When TaMnRu2 (space group Fm-3m) is calculated with r2SCAN meta-GGA, the total magnetic moment per atom is 0.0 Bohr magnetons per atom. When IrSb (space group P63/mmc) is calculated with GGA-PBEsol, the total magnetic moment per atom is 0.0 Bohr magnetons per atom. We ran r²SCAN+rVV10 on Zn3Bi4Sb2 (space group P-1) and found that its total magnetic moment per atom is 0.0 Bohr magnetons per atom. We ran r2SCAN meta-GGA on Ti6PdGaN2 (space group Fm-3m) (remark: the magnetic order is undecided) and found that its total magnetic moment per atom is 0.2 Bohr magnetons per atom. When Mg31NbC48 (space group Cm) is calculated with r2SCAN meta-GGA, the total magnetic moment per atom is 0.0 Bohr magnetons per atom. We ran r2SCAN meta-GGA on Cu6MgO8 (space group Fm-3m) (remark: the magnetic order is undecided) and found that its total magnetic moment per atom is 0.1 Bohr magnetons per atom. When W2Si (space group I4/mcm) is calculated with r2SCAN meta-GGA, the total magnetic moment per atom is 0.0 Bohr magnetons per atom. When zincblende beryllium selenide is calculated with r2SCAN meta-GGA, the total magnetic moment per atom is 0.0 Bohr magnetons per atom. We ran r2SCAN meta-GGA on Sr2Sc2(B2O5)(BO3)2 (space group P-1) and found that its total magnetic moment per atom is 0.0 Bohr magnetons per atom. When Cr8Hf7ZrF48 (space group I4/mmm) is calculated with r²SCAN+U (remark: the magnetic order is undecided), the total magnetic moment per atom is 0.0 Bohr magnetons per atom. We ran r2SCAN meta-GGA on ErCuW2O8 (space group P-1) (remark: 4f moments left out) and found that its total magnetic moment per atom is 0.0 Bohr magnetons per atom. When Sc5Se4S (space group R-3m) is calculated with r2SCAN meta-GGA, the total magnetic moment per atom is 0.0 Bohr magnetons per atom.